First-principles data

Within r2SCAN meta-GGA, Pd4AuSb (C2/m) is found to have an imaginary part of the interband dielectric function at 0.5 eV of 66, an imaginary part of the interband dielectric function at 0.75 eV of 44, an imaginary part of the interband dielectric function at 1 eV of 34, an imaginary part of the interband dielectric function at 1.25 eV of 30, an imaginary part of the interband dielectric function at 1.5 eV of 27 and an imaginary part of the interband dielectric function at 2 eV of 17.
5H-CaAlSi (P-6m2) was studied in r2SCAN meta-GGA, where its imaginary part of the interband dielectric function at 0.5 eV equals 40, its imaginary part of the interband dielectric function at 0.75 eV equals 19, its imaginary part of the interband dielectric function at 1 eV equals 11, its imaginary part of the interband dielectric function at 1.25 eV equals 12, its imaginary part of the interband dielectric function at 1.5 eV equals 11 and its imaginary part of the interband dielectric function at 2 eV equals 9.0.
Within r²SCAN+rVV10, La3N2 (R-3m) is found to have an imaginary part of the interband dielectric function at 0.5 eV of 40, an imaginary part of the interband dielectric function at 0.75 eV of 27, an imaginary part of the interband dielectric function at 1 eV of 12, an imaginary part of the interband dielectric function at 1.25 eV of 11, an imaginary part of the interband dielectric function at 1.5 eV of 11 and an imaginary part of the interband dielectric function at 2 eV of 5.9.
Hf2BSb (P63/mmc) was studied in r2SCAN meta-GGA, where its imaginary part of the interband dielectric function at 0.5 eV equals 17, its imaginary part of the interband dielectric function at 0.75 eV equals 27, its imaginary part of the interband dielectric function at 1 eV equals 28, its imaginary part of the interband dielectric function at 1.25 eV equals 27, its imaginary part of the interband dielectric function at 1.5 eV equals 27 and its imaginary part of the interband dielectric function at 2 eV equals 19.
PdPt5Zn2 (Pbam) was studied in r2SCAN meta-GGA, where its imaginary part of the interband dielectric function at 0.5 eV equals 61, its imaginary part of the interband dielectric function at 0.75 eV equals 43, its imaginary part of the interband dielectric function at 1 eV equals 41, its imaginary part of the interband dielectric function at 1.25 eV equals 35, its imaginary part of the interband dielectric function at 1.5 eV equals 28 and its imaginary part of the interband dielectric function at 2 eV equals 25.
Within r2SCAN meta-GGA, SrIr3Ge2 (P6/mmm) is found to have an imaginary part of the interband dielectric function at 3 eV of 8.2 and an imaginary part of the interband dielectric function at 5 eV of 5.9.
Cu3Ag (C2/m) was studied in r2SCAN meta-GGA, where its imaginary part of the interband dielectric function at 0.5 eV equals 30, its imaginary part of the interband dielectric function at 0.75 eV equals 7.3, its imaginary part of the interband dielectric function at 1 eV equals 2.8, its imaginary part of the interband dielectric function at 1.25 eV equals 1.4, its imaginary part of the interband dielectric function at 1.5 eV equals 0.89 and its imaginary part of the interband dielectric function at 2 eV equals 5.8.
Within r2SCAN meta-GGA, UNpFeIr (F-43m) is found to have an imaginary part of the interband dielectric function at 3 eV of 23 and an imaginary part of the interband dielectric function at 5 eV of 15.
Within r2SCAN meta-GGA, CaAuCdIn (Cmc21) is found to have an imaginary part of the interband dielectric function at 0.5 eV of 42, an imaginary part of the interband dielectric function at 0.75 eV of 36, an imaginary part of the interband dielectric function at 1 eV of 30, an imaginary part of the interband dielectric function at 1.25 eV of 29, an imaginary part of the interband dielectric function at 1.5 eV of 21 and an imaginary part of the interband dielectric function at 2 eV of 19.
Mg5Au6Ge (Cmmm) was studied in r2SCAN meta-GGA, where its imaginary part of the interband dielectric function at 3 eV equals 6.5 and its imaginary part of the interband dielectric function at 5 eV equals 3.1.
CaAgAu2Zn2 (P-3m1) was studied in r2SCAN meta-GGA, where its imaginary part of the interband dielectric function at 0.5 eV equals 79, its imaginary part of the interband dielectric function at 0.75 eV equals 58, its imaginary part of the interband dielectric function at 1 eV equals 34, its imaginary part of the interband dielectric function at 1.25 eV equals 23, its imaginary part of the interband dielectric function at 1.5 eV equals 13 and its imaginary part of the interband dielectric function at 2 eV equals 12.
Within r2SCAN meta-GGA, SrPdIn2Sn (I4mm) is found to have an imaginary part of the interband dielectric function at 0.5 eV of 21, an imaginary part of the interband dielectric function at 0.75 eV of 13, an imaginary part of the interband dielectric function at 1 eV of 11, an imaginary part of the interband dielectric function at 1.25 eV of 19, an imaginary part of the interband dielectric function at 1.5 eV of 18 and an imaginary part of the interband dielectric function at 2 eV of 29.
Within r2SCAN meta-GGA, Ag3Au4Ge (I4/mmm) is found to have an imaginary part of the interband dielectric function at 3 eV of 7.4 and an imaginary part of the interband dielectric function at 5 eV of 4.9.
Within r2SCAN meta-GGA, Pd2Ag2Ga7 (C2/m) is found to have an imaginary part of the interband dielectric function at 0.5 eV of 100, an imaginary part of the interband dielectric function at 0.75 eV of 81, an imaginary part of the interband dielectric function at 1 eV of 60, an imaginary part of the interband dielectric function at 1.25 eV of 50, an imaginary part of the interband dielectric function at 1.5 eV of 41 and an imaginary part of the interband dielectric function at 2 eV of 29.
Within r²SCAN+rVV10, La4CuAu2Sb8 (I-42m) is found to have an imaginary part of the interband dielectric function at 3 eV of 15 and an imaginary part of the interband dielectric function at 5 eV of 7.7.
Within r2SCAN meta-GGA, Nb3In (P4/mmm) is found to have an imaginary part of the interband dielectric function at 3 eV of 21 and an imaginary part of the interband dielectric function at 5 eV of 12.
Zr4InC3 (P63/mmc) was studied in r2SCAN meta-GGA, where its imaginary part of the interband dielectric function at 3 eV equals 13 and its imaginary part of the interband dielectric function at 5 eV equals 9.3.
Within r2SCAN meta-GGA, WPd3 (Pmmn) is found to have an imaginary part of the interband dielectric function at 3 eV of 29 and an imaginary part of the interband dielectric function at 5 eV of 7.6.
Ti6ZnIn (P4/mmm) was studied in r2SCAN meta-GGA, where its imaginary part of the interband dielectric function at 0.5 eV equals 74, its imaginary part of the interband dielectric function at 0.75 eV equals 58, its imaginary part of the interband dielectric function at 1 eV equals 41, its imaginary part of the interband dielectric function at 1.25 eV equals 35, its imaginary part of the interband dielectric function at 1.5 eV equals 31 and its imaginary part of the interband dielectric function at 2 eV equals 22.
BaPd6Si4 (P-6m2) was studied in r2SCAN meta-GGA, where its imaginary part of the interband dielectric function at 0.5 eV equals 50, its imaginary part of the interband dielectric function at 0.75 eV equals 57, its imaginary part of the interband dielectric function at 1 eV equals 51, its imaginary part of the interband dielectric function at 1.25 eV equals 30, its imaginary part of the interband dielectric function at 1.5 eV equals 16 and its imaginary part of the interband dielectric function at 2 eV equals 9.9.
TiVPtZn (F-43m) was studied in r2SCAN meta-GGA, where its imaginary part of the interband dielectric function at 0.5 eV equals 4.0, its imaginary part of the interband dielectric function at 0.75 eV equals 4.6, its imaginary part of the interband dielectric function at 1 eV equals 5.4, its imaginary part of the interband dielectric function at 1.25 eV equals 7.6, its imaginary part of the interband dielectric function at 1.5 eV equals 24 and its imaginary part of the interband dielectric function at 2 eV equals 43.
Within r2SCAN meta-GGA, Rh6Ga5 (Immm) is found to have an imaginary part of the interband dielectric function at 0.5 eV of 24, an imaginary part of the interband dielectric function at 0.75 eV of 20, an imaginary part of the interband dielectric function at 1 eV of 18, an imaginary part of the interband dielectric function at 1.25 eV of 15, an imaginary part of the interband dielectric function at 1.5 eV of 16 and an imaginary part of the interband dielectric function at 2 eV of 16.
La2RhCu3Sn4 (P-4m2) was studied in r2SCAN meta-GGA, where its imaginary part of the interband dielectric function at 0.5 eV equals 74, its imaginary part of the interband dielectric function at 0.75 eV equals 36, its imaginary part of the interband dielectric function at 1 eV equals 26, its imaginary part of the interband dielectric function at 1.25 eV equals 23, its imaginary part of the interband dielectric function at 1.5 eV equals 23 and its imaginary part of the interband dielectric function at 2 eV equals 17.
PaHSeI (R3m) was studied in r²SCAN+rVV10, where its imaginary part of the interband dielectric function at 3 eV equals 4.3 and its imaginary part of the interband dielectric function at 5 eV equals 4.7.